zinc-blende ZnTe, As-for-Zn substitution, defect charge of +1 | DFT (PBEsol) (remark: from a small supercell, whose images affect the defect strongly) | distance from As to Te (the 4 nearest Te): 2.79 Å | stretching force constant between As and Te (the 4 nearest Te): 3.3 eV/Å²